Task: estimate the r²SCAN molecular dynamics result for one impact of a neutral 25 eV He atom on F- and NH-containing amorphous Si3N4 after atomic rearrangement (incident along the normal, aimed at a point 0.1 Å from the highest Si atom, on a line that passes 0.69 Å from F 0.6 Å above the top and 0.10 Å from Si 0.8 Å below the top, slab at 0 K, at the moment of the greatest force on the projectile) (remark: one trajectory, not a mean; a learned potential made the glass).
Answer: F_projectile 41.9 eV/Å, projectile distance to the closest fluorine atom 1.00 angstrom, projectile depth coordinate measured from the host's highest atom (positive into the solid) -1.19 angstrom and projectile kinetic energy 12.25 eV